Computed values

[LDA] C15 NbCo2 (Fd-3m), -3.6% strain along [111], no Poisson relaxation: density of states within about 0.2 eV of the Fermi level = 1.511 states/eV per atom
[HSE03] Pd2FeCo (Imm2): density of states within about 0.2 eV of the Fermi level = 0.499 states/eV per atom, spin polarisation near the Fermi level = -55.10 %, largest spin moment on one atom = 3.480 μB
[r²SCAN+rVV10] Sr4Mg5La (P4/mmm): density of states within about 0.2 eV of the Fermi level = 0.916 states/eV per atom
[r²SCAN-L] Ta4InGa (C2/m), +2% biaxial strain in the (001) plane: density of states within about 0.2 eV of the Fermi level = 0.832 states/eV per atom
[LDA] NiPd5Cd2 (I4/mmm): density of states within about 0.2 eV of the Fermi level = 1.094 states/eV per atom, spin polarisation near the Fermi level = -23.35 %, largest spin moment on one atom = 0.516 μB
[rev-vdW-DF2] YAuSTe (R-3m), at the lattice parameters of LaAuSTe: density of states within about 0.2 eV of the Fermi level = 0.025 states/eV per atom
[LDA] Cs2PbSi (Cmcm): density of states within about 0.2 eV of the Fermi level = 0.718 states/eV per atom
[N12] CaScSn6 (P4/mmm): density of states within about 0.2 eV of the Fermi level = 0.444 states/eV per atom
[optB88-vdW] Ba2ZnAl (Imm2), under biaxial strain of -2.25% in the (100) plane (remark: doubtful: the k-mesh, or the interpolation on it, may be too coarse): density of states within about 0.2 eV of the Fermi level = 0.801 states/eV per atom, mean Fermi velocity = 3.549 10⁵ m/s, energy relative to the unstrained cell = 7.218 meV/atom
[HISS] Zr2Ir2Cu (C2/c), at the lattice parameters of Zr2Co2Cu: density of states within about 0.2 eV of the Fermi level = 0.515 states/eV per atom
[r2SCAN] Ga5N3P2 (R3m): density of states within about 0.2 eV of the Fermi level = 0.042 states/eV per atom
[MS-B86bl] Ru7Rh2Ni (P3m1): density of states within about 0.2 eV of the Fermi level = 0.924 states/eV per atom
[HSE06] Co2Pd2Ni3 (Cm) (remark: doubtful: the cell isn't fully relaxed): density of states within about 0.2 eV of the Fermi level = 0.324 states/eV per atom, spin polarisation near the Fermi level = -23.24 %, largest spin moment on one atom = 2.406 μB
[PBEsol] La2FeTiSe6 (Fm-3m): density of states within about 0.2 eV of the Fermi level = 0.601 states/eV per atom, spin polarisation near the Fermi level = -36.04 %
[v2-sregTM] Sr2FeTaO6 (P4/mmm), +3% biaxial strain in the (001) plane, other dimensions held: density of states within about 0.2 eV of the Fermi level = 0.195 states/eV per atom, spin polarisation near the Fermi level = -55.66 %, largest spin moment on one atom = 3.835 μB
[LAK] PtSn4 (Ccce), ε_[100] = +1%, uniaxial: density of states within about 0.2 eV of the Fermi level = 0.257 states/eV per atom, energy relative to the unstrained cell = 0.828 meV/atom, uniaxial stress, positive in tension = 1.056 GPa
[OFR2] Ti2V3Rh (R-3m), at the lattice parameters of Hf2V3Rh: density of states within about 0.2 eV of the Fermi level = 0.622 states/eV per atom
[optB88-vdW] Mo2VS4Se2 (P3m1): density of states within about 0.2 eV of the Fermi level = 0.135 states/eV per atom, spin polarisation near the Fermi level = -5.27 %, largest spin moment on one atom = 0.936 μB
[SG4] Sc2InS (P6_3/mmc): density of states within about 0.2 eV of the Fermi level = 0.505 states/eV per atom
[PBEsol+SOC] Co3Pd5 (P4/mmm), under biaxial strain of -3% in the (001) plane: density of states within about 0.2 eV of the Fermi level = 0.936 states/eV per atom, largest spin moment on one atom = 1.932 μB, largest orbital moment on one atom, in size = 0.097 μB
[r2SCAN] Hf2Fe7 (C2/m), under +2.25% shear between [100] and [010]: density of states within about 0.2 eV of the Fermi level = 0.552 states/eV per atom, spin polarisation near the Fermi level = -16.18 %, largest spin moment on one atom = 2.643 μB, energy relative to the unstrained cell = 1.886 meV/atom, shear stress = 1.960 GPa
[v2-sregTM] V5Co (Cmmm), under biaxial strain of +1.5% in the (001) plane: density of states within about 0.2 eV of the Fermi level = 0.925 states/eV per atom
[PBEsol] Co2N (P-31m): density of states within about 0.2 eV of the Fermi level = 0.995 states/eV per atom
[r2SCAN] PtMnO2 (R-3m), at the lattice parameters of PtCoO2: density of states within about 0.2 eV of the Fermi level = 0.585 states/eV per atom, largest spin moment on one atom = 3.566 μB